DFT results

| crystal | space group | method | modulus of rigidity (G) [GPa] | elastic modulus [GPa] |
|---|---|---|---|---|
| CaBi2O6 | P-31m | r2SCAN | 43 | 112 |
| TiPt8 | I4/mmm | r2SCAN | 91 | 245 |